First-principles data

Task: estimate the r2SCAN meta-GGA result for La5Fe2Ag (I4/mcm).
Answer: nearest-neighbour Fe–Fe distance 2.45 Å, nearest-neighbour La–Fe distance 3.01 Å and nearest-neighbour La–Ag distance 3.39 Å

Task: estimate the r2SCAN+rVV10 result for Ba2In2Bi3 (#12).
Answer: EF-referenced center of mass of the occupied Bi 6s partial DOS -10.83 eV, number of 6p electrons per bismuth atom in filled states 4.0 and EF-referenced center of mass of the occupied Bi 6p partial DOS -2.25 eV

Q: What does r2SCAN meta-GGA give for Ca2AgAu2 (#127)?
A: The heat of formation is -0.67 eV/atom.

Q: What does r2SCAN+U give for MgZn4Co6O16 (#8)?
A: The heat of formation is -1.33 eV/atom.

Q: What does r2SCAN meta-GGA give for La4Pd12Au (#229)?
A: The reflectance dip wavelength is 690 nm and the reflectance at the local minimum of the reflection spectrum is 42 %.

Q: What does r2SCAN meta-GGA give for HfPdAuGa (#216)?
A: The DOS at EF is 0.37 per eV per atom.

Task: estimate the r2SCAN shifted to the HSE06 gap result for Rb2Mg3O4 (#15).
Answer: principal refractive index at 589 nm (32° from a) 1.68, refractive index along the b axis at 589 nm 1.70 and 589 nm refractive index for polarization 44° off the c-axis 1.70

Q: What does r2SCAN+rVV10 give for BaSnSiSe4 (#11)?
A: The electric field gradient Vzz at Ba is 4.52 ×10²¹ V/m², the EFG asymmetry parameter η at the Ba site is 0.51, the modulus of the barium nuclear quadrupole coupling e²Qq/h is 25.8 MHz, the highest NQR transition frequency for Ba is 13.4 MHz, the electric field gradient Vzz at Sn is 9.97 ×10²¹ V/m² and the EFG asymmetry parameter η at the Sn site is 0.70.

Q: What does HSE06 hybrid DFT give for CrZrTe4 (#10)?
A: The calculated energy gap is 0.00 eV.

Q: What does HSE06 hybrid DFT give for TlGdSe2 (#166)?
A: The calculated energy gap is 1.77 eV.

Q: What does r2SCAN meta-GGA give for TlHgScF6 (#149)?
A: The mean Bader charge on thallium atoms is 0.93 e, the mean Bader charge on mercury atoms is 1.34 e, the mean Bader charge on scandium atoms is 2.24 e and the mean Bader charge on fluorine atoms is -0.75 e.

Task: estimate the r2SCAN meta-GGA result for Ti5B2Bi (I4/mcm).
Answer: calculated energy gap 0.00 eV

Task: estimate the r2SCAN with spin–orbit coupling result for C11H14Cl2N2Sn (#2).
Answer: VB spin splitting 0.00 meV, valence-band spin-splitting coefficient α 0.00 eV Å, CB spin splitting 0.00 meV and conduction-band spin-splitting coefficient α 0.00 eV Å

Q: What does r2SCAN meta-GGA give for LuFe6Ga6 (Immm)?
A: The nearest-neighbour Fe–Fe distance is 2.49 Å, the nearest-neighbour Fe–Ga distance is 2.53 Å and the nearest-neighbour Lu–Ga distance is 2.82 Å.

Q: What does r2SCAN meta-GGA give for VPd5Pt5 (#1)?
A: The number of 3d electrons per vanadium atom in filled states is 3.6, the EF-referenced center of mass of the occupied V 3d partial DOS is -2.24 eV, the number of 4d electrons per palladium atom in filled states is 9.2, the EF-referenced center of mass of the occupied Pd 4d partial DOS is -2.95 eV, the number of 5d electrons per platinum atom in filled states is 8.9 and the EF-referenced center of mass of the occupied Pt 5d partial DOS is -3.31 eV.

Task: estimate the r2SCAN meta-GGA result for Au8Zn (I4/mmm).
Answer: ε2 at 3 eV excluding the intraband (Drude) term 8.5 and ε2 at 5 eV excluding the intraband (Drude) term 4.5

Q: What does r2SCAN meta-GGA give for SrCe(AsO4)2 (#82)?
A: The hull distance is 0.0 meV atom⁻¹, the cohesive energy of the solid is 5.23 eV/atom and the density is 5.52 g/cm^3.

Q: What does r2SCAN meta-GGA give for NaNd2RuO6 (#14)?
A: The K/μ is 2.06, the longitudinal wave speed cL is 5.63 km/s, the vt is 3.06 km/s, the Debye-averaged speed of sound is 3.41 km/s, the Debye temperature is 433 K and the κph,min is 1.2 W/m·K.

Task: estimate the r2SCAN meta-GGA result for YFeRhSi2 (I-4m2).
Answer: net magnetization 0.00 Bohr magnetons per atom

Task: estimate the r2SCAN+rVV10 shifted to the HSE06 gap result for BaS2 (#71).
Answer: refractive index along the a axis at 589 nm 2.42, refractive index along the b axis at 589 nm 2.08 and real part of the refractive index for E ∥ c at 589 nm 2.07

Q: What does HSE06 hybrid DFT give for Bi2Cu2HfO4Se2 (I4/mmm)?
A: The calculated energy gap is 1.22 eV.

Task: estimate the r2SCAN meta-GGA result for ortho-II Ba4Y2Cu6O13.
Answer: Ba 5d projected DOS at the Fermi level (states/eV per Ba atom) 0.039, Y 4d projected DOS at the Fermi level (states/eV per Y atom) 0.003, Cu 3d projected DOS at the Fermi level (states/eV per Cu atom) 0.45 and O 2p projected DOS at the Fermi level (states/eV per O atom) 0.26

Task: estimate the r2SCAN meta-GGA result for Co3InSn2 (#191).
Answer: DOS at EF 0.31 per eV per atom

Q: What does r2SCAN meta-GGA give for C13H10F3NO2 (#2)?
A: The r2SCAN band gap without spin-orbit coupling is 1.79 eV.

Task: estimate the r2SCAN meta-GGA result for Bi2MgMnS4Br2 (#12).
Answer: energy separation to the next valence band of the same spin 0.21 eV

Task: estimate the r2SCAN meta-GGA result for TiTaB4 (Immm).
Answer: ε1 at 633 nm -6.7 and imaginary part of the dielectric function at 633 nm 18

Task: estimate the r2SCAN meta-GGA result for HgP2 (#33).
Answer: ΔE(VB1–VB2) 0.13 eV

Q: What does r2SCAN meta-GGA give for TiVH4 (P4/mmm)?
A: The bare intraband plasma frequency ħω_p is 3.56 eV, the smallest eigenvalue of the unscreened plasma frequency tensor is 2.63 eV, the lowest bulk plasmon energy is 12.63 eV, the localised surface plasmon Q factor (−ε1/ε2) for 633 nm light is 0.10, the solar energy absorption of an opaque layer is 47 % and the luminous transmittance T_lum for a 10 nm thin film is 29 %.

Task: estimate the r2SCAN meta-GGA result for Ca2Pd2Pt4P (I4/mmm).
Answer: mean Bader charge on calcium atoms 1.41 e, mean Bader charge on palladium atoms -0.28 e, mean Bader charge on platinum atoms -0.64 e and mean Bader charge on phosphorus atoms 0.30 e

Task: estimate the r2SCAN shifted to the HSE06 gap result for Pt2AuS4 (#10).
Answer: calculated blueshift of the absorption onset from the bandgap 0.56 eV, photon energy hν at the 10 per micron onset of direct absorption 1.70 eV, direct absorption coefficient at 589 nm 33 per μm and maximum theoretical PV efficiency for a 0.5-micrometer-thick absorber (direct absorption only) 17.6 %

Q: What does r2SCAN+U shifted to the HSE06 gap give for Be3Mn4Si3O12Te (#218)?
A: The refractive index extrapolated to infinite wavelength is 1.80, the electronic dielectric constant is 3.24, the index of refraction n for 589 nm light is 1.84, the Abbe number (νd) is 30, the photon energy hν at the 1 per micron onset of direct absorption is 4.54 eV and the calculated blueshift of the absorption onset from the bandgap is 0.11 eV.

Q: What does r2SCAN meta-GGA give for Yb3GaC (Pm-3m)?
A: The Yb 5d projected DOS at the Fermi level (states/eV per Yb atom) is 0.57, the Yb 4f projected DOS at the Fermi level (states/eV per Yb atom) is 2.41, the Ga 4s projected DOS at the Fermi level (states/eV per Ga atom) is 0.015, the Ga 4p projected DOS at the Fermi level (states/eV per Ga atom) is 1.14 and the C 2p projected DOS at the Fermi level (states/eV per C atom) is 0.75.